## LaAu2 in P6/mmm, #191, Au and La on each other's sites, charge: 0
r2SCAN meta-GGA results
remark: ends as another defect, in which an exchanged atom lies far from the site that it was given
antisite pair formation energy (nearby sites): 3.85 eV

## trirutile iron(II) tantalate, (110)-oriented surface, terminated by 2 O over O
r²SCAN+U results
surface energy per unit area: 1.12 J/m2

## ordered GeSe0.25S0.75 in P-1, #2, N(Se) defect
r²SCAN+rVV10 with HSE06 band edges results
remark: further charges may be stable
E(0/−) - E_VBM: 0.19 eV
E_CBM - E(0/−): 1.44 eV

## CaGe4O9 in C2, #5, N(O) defect, site 2a at 0 0.23 0
HSE06 hybrid DFT results
E(0/−) - E_VBM: 2.46 eV
E_CBM - E(0/−): 2.70 eV